Computed values

Task: estimate the transition-state theory on r2SCAN+rVV10 (no better than guessing on published processes) result for the initial uptake of (cyclopentadienyl)tris(dimethylamido)hafnium after the inhibitor 2,2,6,6-tetramethyl-3,5-heptanedione (enol) (100 Pa; a full layer wherever it stays) on clean (110) surface of tungsten in comparison with amorphous SiO2 bearing 4.1 OH per square nanometer (precursor pressure of 10 Pa) (remark: this method missed its lab check on sticking probabilities; first steps on ideal surfaces, not a film's selectivity; one patch of a glass that a learned potential made; the slab has a lower form; this approach missed its lab check on selectivity; uptake on SiO2 may be too low; uptake on W(110) is rough).
Answer: log10 of the relative uptake rate on W(110) versus SiO2 at 150 °C -13.8, log10 of the relative uptake rate on W(110) versus SiO2 at 250 °C 2.1 and log10 of the relative uptake rate on W(110) versus SiO2 at 350 °C 1.6